We ran r2SCAN on the O 1s core level of orthorhombic lanthanum indium oxide (No. 62) (reference: IrO2, in space group 136) and found that its core-level binding energy referenced to the VBM is 527.62 eV, its XPS chemical shift is -2.38 eV, its core-level shift in the initial-state approximation is -3.68 eV and its screening contribution to ΔEB is 1.30 eV.

When the Bi 4f core level of bismuth oxysulphide (No. 58) (reference: bismuth, in space group 166) is calculated with r2SCAN, the core-level binding energy referenced to the VBM is 157.59 eV, the XPS chemical shift is 0.59 eV, the core-level shift in the initial-state approximation is -0.23 eV and the screening contribution to ΔEB is 0.82 eV.

We ran r2SCAN on the O 1s core level of Mg2GeO4 (Fd-3m) (reference: IrO2, in space group 136) and found that its core-level binding energy referenced to the VBM is 528.48 eV, its XPS chemical shift is -1.52 eV, its core-level shift in the initial-state approximation is -3.91 eV and its screening contribution to ΔEB is 2.40 eV.

When the O 1s core level of monoclinic gadolinium(III) oxide (reference: IrO2, in space group 136) is calculated with r2SCAN, the core-level binding energy referenced to the VBM is 527.49 eV, the XPS chemical shift is -2.51 eV, the core-level shift in the initial-state approximation is -3.86 eV and the screening contribution to ΔEB is 1.36 eV.

When the As 3d5/2 core level of keutschite (AgCu2AsS4) is calculated with HSE06, the core-level binding energy referenced to the VBM is 42.55 eV.

When the O 1s core level of NiO (Fm-3m) (reference: IrO2, in space group 136) is calculated with r2SCAN, the core-level binding energy referenced to the VBM is 529.21 eV, the XPS chemical shift is -0.79 eV, the core-level shift in the initial-state approximation is -1.82 eV and the screening contribution to ΔEB is 1.02 eV.

When the O 1s core level of Ga3AlO6 (No. 148) is calculated with HSE06, the core-level binding energy referenced to the VBM is 526.89 eV.

We ran HSE06 on the O 1s core level of ferroelectric LiTaO3 (R3c) and found that its core-level binding energy referenced to the VBM is 526.26 eV.